Simulation summary

1. ordered Ge₀.₇₅Si₀.₂₅O₂ (R3̄): GGA-PBE me* 0.21 m_e
2. Ba₆AgIn (P6̄m2), at 1.5 GPa: r²SCAN+SOC DOS within ~0.2 eV of EF 1.241 states/eV per atom